Calculated properties

Within DFT (r2SCAN), Re substituting for Mo at the Σ3 (111)[1-10] symmetric tilt grain boundary in bcc Mo (1 Re per 0.17 nm² of GB, tension ⊥ GB, 0 K, fixed lateral cell, 30-site bicrystal, min. lateral size 4.5 Å, GB–GB distance 14 Å, ε = 0 at the clean bicrystal's length) (remark: not fully relaxed) is found to have a largest void radius at 21% strain (measured to the nearest nucleus) of 2.9 Å and a largest lateral slip between neighbouring atoms (at 21% strain) of 0.2 Å.